Calculated properties

1. rhombohedral Cs<sub>2</sub>K<sub>2</sub>ZnSb<sub>2</sub> (R-3m, rhombohedral), substitutional Ge on the Sb site, 1 of 8 replaced: DFT (LDA) net μ<sub>spin</sub> per cell 1 μB, highest spin moment of any atom 0.604 μB
2. orthorhombic V<sub>11</sub>Fe (Immm, orthorhombic), (001) face, 18.6-Å-thick slab: HISS WF 5.04 eV
3. hexagonal HgP<sub>2</sub> (P6<sub>3</sub>/mmc, hexagonal), (11-20) face, 8.2-Å-thick slab: DFT-PBEsol (remark: doubtful) density of electronic states g(E) within roughly 0.2 eV on either side of the Fermi level 0.219 states/eV per atom
4. CsCl-type FeSi, substitutional Ti on the Si site, 1 of 16 replaced: optB88-vdW (remark: doubtful: the average over energy may be far from the value at the Fermi level itself, and can even change the other way) density of electronic states g(E) within roughly 0.4 eV on either side of the Fermi level 0.510 states/eV per atom
5. rhombohedral TaS<sub>2</sub> (R-3m, rhombohedral), substitutional Mn on the Ta site, 1 of 8 replaced: r2SCAN+rVV10 (remark: doubtful) net μ<sub>spin</sub> per cell 4.494 μB
6. HfPtNiIn, thin (110)-oriented layer, about 9 Å thick, with tin in place of the outermost indium: DFT-HSE06 density of electronic states g(E) within roughly 0.2 eV on either side of the Fermi level 0.447 states/eV per atom
7. MgYAuCu, (110) film, about 7 Å thick, with Li for the outermost Au: DFT-HSE06 (remark: doubtful) density of electronic states g(E) within roughly 0.2 eV on either side of the Fermi level 0.547 states/eV per atom
8. NaLi2CrO4 (I-42m), (100) surface, 10.0 Å film: WC density of electronic states g(E) within roughly 0.2 eV on either side of the Fermi level 0.372 states/eV per atom, near-E<sub>F</sub> spin polarization 100 %, highest spin moment of any atom 0.968 μB